First-principles data

Compound  Symmetry  Case  Theory  Remark  Result
polar Pca2₁ phase of HfO2 with 6.25 cat.% Si  -  (111) film at -1% biaxial strain, one quasi-random Hf30Si2O64 cell, single domain, axis 1 the long one and 3 along the polarization as counted from fluorite  PBEsol  not checked against measurements  elastic constant C44 80 GPa; elastic constant C55 61 GPa; elastic constant C66 95 GPa
InGaZnO4 (amorphous)  -  In atom (neighbours O at 2.15, 2.17, 2.27 and 2.37 Å; nearest metal Zn at 2.95 Å; 2.23 Å from the defect) with the most spin in its sphere at an O vacancy holding one H (charge 0; as H on metal; the missing O was bonded to 2 In, 1 Ga and 1 Zn; nearest metals Ga at 2.1 Å, In at 2.2 Å, Zn at 2.3 Å, In at 2.3 Å and Zn at 3.3 Å)  r2SCAN  not checked against measurements; a learned potential made the glass; the structure isn't a minimum in HSE06; it may ionize in a larger cell; this method's Ga and In couplings were 30 to 70% too small in two measured radicals; the isotropic part lacks core polarization; this form is never the stable one in HSE06  isotropic ¹¹⁵In hyperfine coupling 6574 MHz; principal ¹¹⁵In hyperfine value (smallest in size) 6499 MHz; principal ¹¹⁵In hyperfine value (middle in size) 6501 MHz; principal ¹¹⁵In hyperfine value (largest in size) 6722 MHz
the reactant complex of the gas-phase abstraction WF6 + CH3 → WF5 + CH3F  -  doublet  PBE0-D3(BJ)//ωB97X-D3(BJ)  not checked against measurements; strong spin-orbit coupling is left out  enthalpy at 298 K relative to the separated reactants -0.4 kJ/mol
tungsten (W)  Im-3m, cubic  freestanding [111]-oriented nanowire, 0.47 nm in diameter,, 3 atoms per repeat  r2SCAN  -  share of the bulk's bonds lost in the ideal cut (bonds of up to 3.3 Å) 57 %; share of undercoordinated atoms in the ideal cut 100 %
H atom transfer from adsorbed CH2CHCH to the Si-terminated (112) surface of tetragonal WSi2, leaving CHCHCH*  -  -  optB88-vdW//rev-vdW-DF2  not checked against measurements  reaction energy (each species adsorbed separately) 0.13 eV
decomposition of surface-bound Al(CH3)2ClF to surface-bound Al(CH3)ClF and CH3 on aluminum-terminated Al3Ta(110)  -  -  harmonic transition-state theory on RPBE//rev-vdW-DF2  -  log10 of the forward rate constant in s⁻¹ (200 °C) -0.5; log10 of the forward rate constant in s⁻¹ (300 °C) 1.6; log10 of the forward rate constant in s⁻¹ (400 °C) 3.0; log10 of the backward rate constant in s⁻¹ (300 °C, per site at unit coverages) 0.8
a-In-Ga-Zn-O with an In:Ga:Zn atomic ratio of 2:3:1  -  -  r2SCAN  a learned potential made the glass; sensitive to soft modes  ionic part of the static dielectric constant 9.4
Ir_4 on the (101) face of α-cristobalite SiO2, single silanol number 4.9 OH/nm²  -  lowest heaped or upright form  r²SCAN+rVV10  -  shortest Ir-Ir distance within the cluster 2.28 Å; shortest distance to a surface O atom 2.12 Å; net Bader charge on the cluster -0.03 e; net Hirshfeld spin moment on the cluster 2.0 μB; adhesion energy against the free cluster frozen in this shape (positive if bound) 2.04 eV